| formula | symmetry | system | theory | remark | result |
|---|---|---|---|---|---|
| cubic Hf4Se | Pm-3m, cubic | - | MACE-MPA-0 (machine-learned potential) | - | shear modulus (Hill average) 40.45 GPa; Young's modulus (Hill average) 109.3 GPa; elastic constant C11 269.1 GPa; elastic constant C12 49.54 GPa; elastic constant C44 17.57 GPa; Poisson's ratio (Hill average) 0.351 |
| Mn2P2O7 | P21/c | - | DFT (r2SCAN) | - | electron effective mass 0.44 m_e |
| GeClBr | C2/m | at 4 GPa | r²SCAN+rVV10 | - | lattice constant a 11.32 Å; lattice constant b 3.782 Å; lattice constant c 6.936 Å; density 4.279 g/cm³; mean distance to the nearest neighbour 2.510 Å; shortest distance from Ge to its first shell of neighbours 2.425 Å |
| orthorhombic Co2PtPd | Pmmm, orthorhombic | keeping the Co2PtCu lattice | DFT (r2SCAN) | - | density of states within about 0.2 eV of the Fermi level 0.678 states/eV per atom; mean Fermi velocity 4.464 10⁵ m/s; spin polarisation near the Fermi level -54.39 %; largest spin moment on one atom 2.089 μB; orbital moment of the most magnetic element 0.076 μB |
| trigonal PbCdSe2 | P3m1, trigonal | external pressure of 2 GPa | hybrid DFT (HSE06) | - | lattice constant a 4.317 Å; lattice constant c 23.88 Å; density 6.173 g/cm³; mean distance to the nearest neighbour 2.727 Å; shortest distance from Cd to its first shell of neighbours 2.614 Å; longest distance from Cd to its first shell of neighbours 2.686 Å |
| AgCu2Cl4 | P-42m | at 1 GPa | DFT (r2SCAN) | - | lattice constant a 5.170 Å; lattice constant c 5.909 Å; density 3.961 g/cm³; mean distance to the nearest neighbour 2.309 Å |
| Ni2AgCu5 | C2/m | - | hybrid DFT (HSE06) | - | computed band gap 0.0 eV |
| cubic Rb2NaNiF6 | Fm-3m, cubic | - | TASK | - | magnetic moment 0.1 μB/atom |
| Co4PtCu | P-6 | - | hybrid DFT (HSE06) | doubtful: it includes the strain energy of another functional's geometry | formation energy -0.1 eV/atom |
| trigonal Nb4V2Mo3 | P-3m1, trigonal | ε_biax = -1% in the (0001) plane | r²SCAN+rVV10 | - | density of states within about 0.2 eV of the Fermi level 1.050 states/eV per atom |
| tetragonal AgInPb5 | P4/mmm, tetragonal | - | PET-MAD-S 1.6 (machine-learned potential) | - | bulk modulus 42 GPa |
| tetragonal Pb6CdS7 | I4/mmm, tetragonal | - | DFT (r2SCAN) | - | computed band gap 1.0 eV |